Crystal  Functional  Remark  Phonon heat capacity C_v(500 K) in the harmonic approximation [J/g·K]  Phonon heat capacity C_v(600 K) in the harmonic approximation [J/g·K]
amorphous Mg70Zn30  r2SCAN meta-GGA  a learned potential made the glass; some cells are partly ordered  0.666  0.671
Ti0.63Al0.24La0.13O1.81 glass  r2SCAN+rVV10  a learned potential made the glass  0.732  0.761